Calculated properties

| crystal | system | theory | remark | q_Bader(Sc) [e] | local magnetic moment on the Sc atom from Hirshfeld partitioning [μB] | total magnetic moment [μB] | nearest-neighbour Sc–Se distance [Å] |
|---|---|---|---|---|---|---|---|
| Sc adatom on free-standing 1T-phase PtSe2 monolayer with a single Pt monovacancy | in its adsorbed configuration, reached from the upper face | r²SCAN+rVV10 | the atom pulls one of the sheet's from its place | 1.79 | 0.02 | 1 | 2.70 |